Calculated properties

[r²SCAN+rVV10] NaCl-type lutetium bismuthide: imaginary part of the dielectric constant due to interband transitions at 0.5 eV = 9.2, imaginary part of the dielectric constant due to interband transitions at 0.75 eV = 3.5, imaginary part of the dielectric constant due to interband transitions at 1 eV = 1.3, imaginary part of the dielectric constant due to interband transitions at 1.25 eV = 13, imaginary part of the dielectric constant due to interband transitions at 1.5 eV = 15, imaginary part of the dielectric constant due to interband transitions at 2 eV = 15
[r²SCAN] Ca5Ag2Sn5 (space group C2/m): imaginary part of the dielectric constant due to interband transitions at 3 eV = 15, imaginary part of the dielectric constant due to interband transitions at 5 eV = 4.8
[r²SCAN] Y2Rh4Ga3Ge (space group P-4m2): imaginary part of the dielectric constant due to interband transitions at 3 eV = 9.7, imaginary part of the dielectric constant due to interband transitions at 5 eV = 6.7
[r²SCAN] Pt2CuSi4 (space group R-3m): imaginary part of the dielectric constant due to interband transitions at 3 eV = 11, imaginary part of the dielectric constant due to interband transitions at 5 eV = 8.8
[r²SCAN] Hf2MoB2 (space group P4/mbm): imaginary part of the dielectric constant due to interband transitions at 3 eV = 18, imaginary part of the dielectric constant due to interband transitions at 5 eV = 12
[r²SCAN] Pd3Cu3Zn2 (space group Pmmm): imaginary part of the dielectric constant due to interband transitions at 3 eV = 9.2, imaginary part of the dielectric constant due to interband transitions at 5 eV = 5.4
[r²SCAN] BaMgAuAl2 (space group Imm2): imaginary part of the dielectric constant due to interband transitions at 0.5 eV = 41, imaginary part of the dielectric constant due to interband transitions at 0.75 eV = 32, imaginary part of the dielectric constant due to interband transitions at 1 eV = 32, imaginary part of the dielectric constant due to interband transitions at 1.25 eV = 28, imaginary part of the dielectric constant due to interband transitions at 1.5 eV = 23, imaginary part of the dielectric constant due to interband transitions at 2 eV = 22
[r²SCAN] Mg3Ag2Al (space group Fd-3m): imaginary part of the dielectric constant due to interband transitions at 0.5 eV = 93, imaginary part of the dielectric constant due to interband transitions at 0.75 eV = 94, imaginary part of the dielectric constant due to interband transitions at 1 eV = 79, imaginary part of the dielectric constant due to interband transitions at 1.25 eV = 64, imaginary part of the dielectric constant due to interband transitions at 1.5 eV = 53, imaginary part of the dielectric constant due to interband transitions at 2 eV = 23
[r²SCAN] SrNiZn (space group C2/m): imaginary part of the dielectric constant due to interband transitions at 0.5 eV = 43, imaginary part of the dielectric constant due to interband transitions at 0.75 eV = 35, imaginary part of the dielectric constant due to interband transitions at 1 eV = 28, imaginary part of the dielectric constant due to interband transitions at 1.25 eV = 23, imaginary part of the dielectric constant due to interband transitions at 1.5 eV = 19, imaginary part of the dielectric constant due to interband transitions at 2 eV = 15
[r²SCAN] PtCu5Au6 (space group Immm): imaginary part of the dielectric constant due to interband transitions at 0.5 eV = 78, imaginary part of the dielectric constant due to interband transitions at 0.75 eV = 32, imaginary part of the dielectric constant due to interband transitions at 1 eV = 14, imaginary part of the dielectric constant due to interband transitions at 1.25 eV = 10, imaginary part of the dielectric constant due to interband transitions at 1.5 eV = 11, imaginary part of the dielectric constant due to interband transitions at 2 eV = 11
[r²SCAN] Ca2Au4Zn5 (space group Fmmm): imaginary part of the dielectric constant due to interband transitions at 0.5 eV = 65, imaginary part of the dielectric constant due to interband transitions at 0.75 eV = 47, imaginary part of the dielectric constant due to interband transitions at 1 eV = 38, imaginary part of the dielectric constant due to interband transitions at 1.25 eV = 28, imaginary part of the dielectric constant due to interband transitions at 1.5 eV = 19, imaginary part of the dielectric constant due to interband transitions at 2 eV = 14
[r²SCAN] U2SnN2 (space group I4/mmm): imaginary part of the dielectric constant due to interband transitions at 0.5 eV = 17, imaginary part of the dielectric constant due to interband transitions at 0.75 eV = 19, imaginary part of the dielectric constant due to interband transitions at 1 eV = 13, imaginary part of the dielectric constant due to interband transitions at 1.25 eV = 13, imaginary part of the dielectric constant due to interband transitions at 1.5 eV = 13, imaginary part of the dielectric constant due to interband transitions at 2 eV = 18
[r²SCAN+rVV10] BaTa3Se6 (space group P63/mcm): imaginary part of the dielectric constant due to interband transitions at 3 eV = 7.4, imaginary part of the dielectric constant due to interband transitions at 5 eV = 10
[r²SCAN+rVV10] La8Bi4SbTe3 (space group R-3m): imaginary part of the dielectric constant due to interband transitions at 0.5 eV = 1.4, imaginary part of the dielectric constant due to interband transitions at 0.75 eV = 0.54, imaginary part of the dielectric constant due to interband transitions at 1 eV = 0.33, imaginary part of the dielectric constant due to interband transitions at 1.25 eV = 0.59, imaginary part of the dielectric constant due to interband transitions at 1.5 eV = 3.9, imaginary part of the dielectric constant due to interband transitions at 2 eV = 7.7
[r²SCAN] TaVGeC (space group P-6m2): imaginary part of the dielectric constant due to interband transitions at 3 eV = 14, imaginary part of the dielectric constant due to interband transitions at 5 eV = 13
[r²SCAN] TmCo3B2 (space group P6/mmm): imaginary part of the dielectric constant due to interband transitions at 0.5 eV = 43, imaginary part of the dielectric constant due to interband transitions at 0.75 eV = 41, imaginary part of the dielectric constant due to interband transitions at 1 eV = 35, imaginary part of the dielectric constant due to interband transitions at 1.25 eV = 27, imaginary part of the dielectric constant due to interband transitions at 1.5 eV = 27, imaginary part of the dielectric constant due to interband transitions at 2 eV = 19